Computed values

Formula  Symmetry  Case  Method  Remark  Result
amorphous multicomponent oxide with In, Ga and Zn cations in a mole ratio of 5:1:3  -  H atom (neighbours Zn at 1.73 Å (which has 4 O), In at 1.96 Å (5 O); nearest O at 2.51 and 2.61 Å) at an O vacancy holding one H (charge -1; as H on metal; the missing O was bonded to 1 In, 1 Ga and 1 Zn; nearest metals Zn at 1.5 Å, In at 2.1 Å, Ga at 2.5 Å, Zn at 3.3 Å and Zn at 3.4 Å)  HSE06 on r²SCAN geometries  such values missed their lab check, which had only other elements; a learned potential made the glass; it may ionize in a larger cell; metals trap two of the electrons, and in HSE06 such forms are almost never as stable as charge +1  quadrupole coupling C_Q of ²H 0.037 MHz; field-gradient asymmetry η 0.86
SiO2 on the polar faces of 4H-SiC  -  C atom (bonded to 1 C at 1.58 Å and 3 Si at 1.91 to 1.95 Å; 1.7 Å from the defect's centre; 3.2 Å into the 4H-SiC from the interface at the C face (000-1) of 4H-SiC) at a Si vacancy (charge +1; spin moment 1 μB; 3.8 Å into the 4H-SiC from the interface at the C face (000-1) of 4H-SiC) in a stack  HSE06 ΔSCF  atoms' shifts narrowly missed their lab check; one small model of the interface; the mean of any spin-split line; atoms move off their sites  core-level C 1s binding-energy shift (relative to the same atom without the defect) 1.12 eV
amorphous Si2N2O with 1.7 NH2, 3.4 OH and 3.4 NH per nm²  -  reaction NH2* + H2O → OH* + NH3 (surface group's replacement), 1.18 nm² cell  r²SCAN+rVV10  not checked against measurements; its edge-sharing tetrahedra may be unusually reactive; one patch of a glass that a learned potential made  activation barrier (from the adsorbed state) 1.23 eV; transition-state energy (relative to the separated reactants) 0.31 eV; reverse barrier (from the adsorbed products) 0.83 eV
monoclinic zirconia  P21/c  cobalt substitutional on zirconium (Co_Zr), charge -1, spin 2, about C1 symmetry, nucleus: Zr with 7 O at 2.05 to 2.29 Å, 3.82 Å from the atom with the most spin  HSE  hardly checked against measurements for such a metal; the isotropic part lacks core polarization  axial ⁹¹Zr hyperfine coupling b (A∥ = a + 2b) -0.71 MHz